the reaction CH4* → CH3* + H* on Si-terminated NiSi2(111) precovered with 5.2 CH3 per nm², 1.15 nm² cell | rev-vdW-DF2 | C-H distance in the transition state (breaking bond) 1.44 Å | magnitude of the transition state's imaginary frequency (rigid slab) 1319 cm-1 | net Bader charge on the adsorbate in the transition state -0.32 e | zero-point correction to the forward barrier -0.11 eV
Zn on the Ti sublattice at the (113) twin in C54 TiSi2, 2.79 solute atoms nm⁻², cell setting with a shortest and c longest | r2SCAN + Landauer transport (remark: this method missed its lab check on pure metals' clean boundaries; may not be converged) | specific resistance added to the clean boundary's 0.21 fΩ m² | specific resistance 1.89 fΩ m² | mean electron reflection probability 53.1 % | Landauer conductance per area 0.2814 ×10¹⁵ S/m²
cubic ZnS (F-43m) with Br on 3.12% of the S sites (8.0×10²⁰ cm⁻³), periodic array of neutral dopants, at the undoped r2SCAN lattice | DFT-r2SCAN (remark: not checked against measurements; rough, as the carriers share unlike valleys) | mean linear lattice strain if the cell were freed 0.532 % | linear lattice strain per dopant density 6.66 Å³ | calculated change in the band gap from the dopants' lattice strain alone -0.074 eV
reaction MoH2Cp2* + H* → MoH2(Cp)* + CpH* on Mo(111) | optB88-vdW//rev-vdW-DF2 (remark: the same calculation in rev-vdW-DF2 missed its lab check; an adsorbate's ring lies on the surface, and has nearly left its metal; the saddle is only one stage's, and another may be higher; the barrier may be far too high, as the path may not begin at the reactant's lowest pose; DFT didn't follow the whole path) | activation barrier from the separately adsorbed reactants 1.91 eV
a shorted capacitor of tetragonal (P4mm) KNbO3 (001) between Fe(001) electrodes, 17 cation planes thick, ending in NbO2, bcc Fe strained to fit the film, abrupt single-domain model | r2SCAN+rVV10 (remark: not checked against measurements; sensitive to the k-mesh; carriers spilled into the film in r2SCAN+rVV10, so barriers and fields reflect a pinned band edge, not the interface) | electric displacement field in the film's middle 21.7 μC/cm²
aluminum nitride, defect pair of Be incorporated on the Al sublattice and Hf incorporated on the Al sublattice (Be_Al–Hf_Al), charge 0, atom: Be with 4 N at 1.79 to 1.91 Å, part of the defect | HSE06 ΔSCF on r2SCAN geometries (remark: such values missed their lab check, which had only other elements) | core-level Be 1s binding-energy shift (relative to Be on Al's site at charge -1) 0.63 eV
OH-terminated α-cristobalite SiO2(101) with 4.9 single Si-OH groups per nm², band of the Si-O stretch of O bonded to Hf and Si (mixed with the Hf-O stretch of O bonded to Hf and Si; one mode per cell) at the reacting site after the step O-HfBr3* + H2S → O-HfBr2(SH)* + HBr (earlier: HfBr4 binds at O-H and loses Br as HBr), slab model with a cell area of 1.6 nm² | DFT-PBEsol (remark: such values missed their lab check in r2SCAN+rVV10; the product may have lower forms) | harmonic wavenumber 1005 cm-1
H2O(a) → OH(a) + H(a) on the Al-terminated (10-11) face of Ni2Al3 | harmonic transition-state theory on r2SCAN+rVV10//rev-vdW-DF2 (remark: the same calculation in rev-vdW-DF2 missed its lab check on barriers) | log10 of the forward rate constant in s⁻¹ (200 °C) 10.1 | log10 of the forward rate constant in s⁻¹ (300 °C) 10.5 | log10 of the forward rate constant in s⁻¹ (400 °C) 10.7 | log10 of the backward rate constant in s⁻¹ (300 °C, per site at unit coverages) -3.5 | log10 of the reaction probability per collision from the gas (300 °C) 0.0
amorphous InGaZnO4 generated with a cooling rate of 3 K/ps, Ga atom (bonded to 4 O at 1.82 to 1.95 Å), sample 6, generated by quenching, no defect introduced | LAK on r2SCAN geometries (remark: such values missed their lab check; a learned potential made the glass) | quadrupole coupling C_Q of ⁷¹Ga 24.8 MHz
(110) silicon with HfO2 over an interlayer of SiO2, O vacancy (charge +1; spin moment 1 μB; 4.8 Å into the amorphous HfO2 from the SiO2/HfO2 interface nearest the channel's upper face; nearest its centre are Hf at 2.0 Å, Hf at 2.2 Å and O at 2.3 Å) in a stack | PBEsol on HSE06 geometries (remark: atoms' shifts narrowly missed their lab check; one small model of the interface) | initial-state O 1s binding-energy shift caused by the defect (one atom 2.8 Å from the defect's centre, the 2nd highest in value of 3 sorts there) 0.20 eV | initial-state O 1s binding-energy shift caused by the defect (one atom 2.8 Å from the defect's centre, the highest in value of 3 sorts there) 0.34 eV | initial-state O 1s binding-energy shift caused by the defect (mean over 2 atoms 3.0 Å from the defect's centre) 0.13 eV | initial-state O 1s binding-energy shift caused by the defect (one atom 3.1 Å from the defect's centre) 0.00 eV | initial-state O 1s binding-energy shift caused by the defect (one atom 3.2 Å from the defect's centre) 0.33 eV | initial-state Hf 4f binding-energy shift caused by the defect (one atom 3.2 Å from the defect's centre) 0.07 eV
SiO2 (amorphous, Si:OH = 6:1, model formula Si36O75H6), reaction Si-OH + H2S → Si-SH + H2O of one molecule with one Si-OH bond, at one 1.61 Å bond picked as typical, with the attacked Si bonded to 4 O, and the leaving O to 1 H and 1 Si at an angle of 117° to the bond, before the molecule comes | r2SCAN+rVV10 (remark: the glass is a bond-switching model) | Bader charge of the attacked Si 3.26 e | Bader charge of the leaving O -1.47 e
β-gallium oxide, defect pair of Mg incorporated on the Ga sublattice and S incorporated on the O sublattice (Mg_Ga–S_O), charge 0, spin 1/2, on the O site with 3 Ga at a mean 1.91 Å and the Ga site with 6 O at a mean 2.00 Å, about C1 symmetry, nucleus: Ga with 5 O at 1.93 to 2.08 Å and 1 S at 2.33 Å, 2.33 Å from the atom with the most spin | PBEsol on HSE06 geometries (remark: this charge is never the stable one) | quadrupole coupling eQVzz/h of ⁶⁹Ga -6.03 MHz | net spin on the atom (in its Voronoi cell) -0.001 electrons